At the r²SCAN level, Ce6ScO12 (R-3) shows a density ρ of 6.35 g cm⁻³, a formation energy with respect to competing phases of 10 meV/atom and a cohesive energy of 7.01 eV atom⁻¹.

According to r²SCAN, Pd₈In₂Te (No. 123) has a density ρ of 10.78 g cm⁻³, a formation energy with respect to competing phases of -7 meV/atom, a cohesive energy of 4.09 eV atom⁻¹ and a total density of states (TDOS) at EF of 0.27 per eV per atom.

At the r2SCAN+U level, InMoO₃ (No. 2) shows a density ρ of 6.43 g cm⁻³.

According to r²SCAN, Zr₂NbC (No. 12) has a density ρ of 6.86 g cm⁻³, a formation energy with respect to competing phases of 199 meV/atom, a cohesive energy of 6.71 eV atom⁻¹ and a total density of states (TDOS) at EF of 0.69 per eV per atom.

At the r2SCAN+rVV10 level, LaAg2Sb2 (P4/nmm) shows a density ρ of 7.88 g cm⁻³, a formation energy with respect to competing phases of 200 meV/atom, a cohesive energy of 3.72 eV atom⁻¹ and a total density of states (TDOS) at EF of 0.26 per eV per atom.

According to r²SCAN, ZrInSn (No. 63) has a density ρ of 7.91 g cm⁻³, a formation energy with respect to competing phases of 6 meV/atom, a cohesive energy of 4.18 eV atom⁻¹ and a total density of states (TDOS) at EF of 0.46 per eV per atom.

According to r²SCAN, Cd3BeO4 (Pmn21) has a density ρ of 6.46 g cm⁻³, a formation energy with respect to competing phases of 107 meV/atom and a cohesive energy of 3.88 eV atom⁻¹.

At the r²SCAN level, Sr₁₀MnRu₄O₂₀ (No. 139) shows a density ρ of 5.79 g cm⁻³, a formation energy with respect to competing phases of 5 meV/atom, a cohesive energy of 5.38 eV atom⁻¹ and a total density of states (TDOS) at EF of 0.20 per eV per atom.

At the r2SCAN+rVV10 level, Hg₂ReO₅ (No. 2) shows a density ρ of 7.99 g cm⁻³, a formation energy with respect to competing phases of 6 meV/atom and a cohesive energy of 4.16 eV atom⁻¹.

At the r²SCAN level, Zr₃Ga₂N (No. 213) shows a density ρ of 7.20 g cm⁻³, a formation energy with respect to competing phases of 135 meV/atom, a cohesive energy of 5.59 eV atom⁻¹ and a total density of states (TDOS) at EF of 0.51 per eV per atom.

At the r²SCAN level, CsP₃O₈ (No. 2) shows a density ρ of 2.82 g cm⁻³, a formation energy with respect to competing phases of 35 meV/atom and a cohesive energy of 5.03 eV atom⁻¹.

According to r²SCAN, AgScS2 (R3m) has a density ρ of 4.32 g cm⁻³, a formation energy with respect to competing phases of -8 meV/atom and a cohesive energy of 4.62 eV atom⁻¹.